Computed values

Task: estimate the r2SCAN molecular dynamics result for the recoil ejection of O from the surface of bare α-quartz SiO2(0001), closed by siloxane bridges (kick 25° from the outward normal at a random open azimuth to the O atom, which has 2 O-Si bonds to the surface and is outermost, 1.44 nm² cell at 0 K, one trajectory after a recoil of 11.57 eV).
Answer: surface-normal KE of O (t = 5.47 fs) 7.50 eV, surface-normal KE of O (t = 11.01 fs) 4.11 eV, surface-normal KE of O (t = 20.35 fs) 1.55 eV, surface-normal KE of O (t = 33.13 fs) 0.95 eV, surface-normal KE of O (t = 50.49 fs) 0.82 eV and surface-normal KE of O (t = 66.17 fs) 0.79 eV

Q: What does r2SCAN molecular dynamics give for the recoil ejection of O from the surface of initially bare TiN(100), then modified (N replaced by 2 O: 8.4 per nm²) (individual trajectory of oxygen recoiling perpendicularly outward from the very top of the slab, initial kinetic energy 11.01 eV, 2 O–Ti bonds to the surface, 0 K, 0.71 nm² cell)?
A: The surface-normal KE of O (t = 57.23 fs) is 1.06 eV.

Q: What does r2SCAN molecular dynamics give for the recoil ejection of O from the surface of bare amorphous HfO2 (kick along the outward normal to the O atom, which has 2 O-Hf bonds to the surface and is outermost, 1.19 nm² cell at 0 K, one trajectory after a recoil of 10.46 eV) (remark: a learned potential made the glass)?
A: The surface-normal KE of O (t = 4.93 fs) is 8.71 eV, the surface-normal KE of O (t = 10.66 fs) is 5.61 eV, the surface-normal KE of O (t = 16.67 fs) is 3.42 eV, the surface-normal KE of O (t = 25.9 fs) is 2.14 eV, the surface-normal KE of O (t = 36.91 fs) is 1.50 eV and the surface-normal KE of O (t = 49.61 fs) is 1.11 eV.

Task: estimate the r2SCAN molecular dynamics result for the recoil ejection of O from the surface of O-modified Ru(0001) (4.0 O nm⁻² added to the bare surface) (individual trajectory of oxygen recoiling perpendicularly outward from the very top of the slab, initial kinetic energy 6.472 eV, 3 O–Ru bonds to the surface, 0 K, 0.76 nm² cell).
Answer: surface-normal KE of O (t = 6.33 fs) 4.99 eV, surface-normal KE of O (t = 14.24 fs) 2.54 eV, surface-normal KE of O (t = 25.95 fs) 1.07 eV, surface-normal KE of O (t = 40.03 fs) 0.55 eV and surface-normal KE of O (t = 64.03 fs) 0.26 eV

Task: estimate the r2SCAN molecular dynamics result for the recoil ejection of O from the surface of W(110), with half a layer of O in threefold hollows (2×1) (individual trajectory of oxygen recoiling perpendicularly outward from the very top of the slab, initial kinetic energy 7.778 eV, 3 O–W bonds to the surface, 0 K, 1.13 nm² cell).
Answer: surface-normal KE of O (t = 5.77 fs) 6.04 eV, surface-normal KE of O (t = 12.93 fs) 3.17 eV, surface-normal KE of O (t = 23.18 fs) 1.58 eV, surface-normal KE of O (t = 34.59 fs) 0.94 eV and surface-normal KE of O (t = 51.92 fs) 0.57 eV

Q: What does r2SCAN molecular dynamics give for the recoil ejection of O from the surface of clean (100) surface of MgO (individual trajectory of oxygen recoiling perpendicularly outward from the very top of the slab, initial kinetic energy 11.16 eV, 5 O–Mg bonds to the surface, 0 K, 1.41 nm² cell)?
A: The surface-normal KE of O (t = 49.08 fs) is 1.51 eV and the surface-normal KE of O (t = 60.08 fs) is 1.23 eV.

Task: estimate the r2SCAN molecular dynamics result for the recoil ejection of O from the surface of bare α-Al2O3(1-102) (individual trajectory of oxygen recoiling perpendicularly outward from the very top of the slab, initial kinetic energy 11.69 eV, 3 O–Al bonds to the surface, 0 K, 1.22 nm² cell).
Answer: surface-normal KE of O (t = 4.62 fs) 10.33 eV, surface-normal KE of O (t = 9.76 fs) 7.57 eV, surface-normal KE of O (t = 14.81 fs) 5.19 eV, surface-normal KE of O (t = 22.38 fs) 3.06 eV, surface-normal KE of O (t = 32.19 fs) 1.89 eV and surface-normal KE of O (t = 44.05 fs) 1.30 eV

Q: What does r2SCAN molecular dynamics give for the recoil ejection of O from the surface of clean (100) surface of NiO (individual trajectory of oxygen recoiling perpendicularly outward from the very top of the slab, initial kinetic energy 7.579 eV, 5 O–Ni bonds to the surface, 0 K, 1.38 nm² cell)?
A: The surface-normal KE of O (t = 5.72 fs) is 6.97 eV, the surface-normal KE of O (t = 11.86 fs) is 5.53 eV, the surface-normal KE of O (t = 17.73 fs) is 3.91 eV, the surface-normal KE of O (t = 26.56 fs) is 2.23 eV, the surface-normal KE of O (t = 38.09 fs) is 1.42 eV and the surface-normal KE of O (t = 49.83 fs) is 0.97 eV.

Q: What does r2SCAN molecular dynamics give for the recoil ejection of O from the surface of bare α-MoO3(010) (outermost O atom with 1 O-Mo bond to the surface, 7.439 eV recoil along the outward surface normal, 1.29 nm² cell, 0 K, single trajectory)?
A: The surface-normal KE of O (t = 6.2 fs) is 4.37 eV, the surface-normal KE of O (t = 14.95 fs) is 2.01 eV, the surface-normal KE of O (t = 28.15 fs) is 0.85 eV and the surface-normal KE of O (t = 45.93 fs) is 0.46 eV.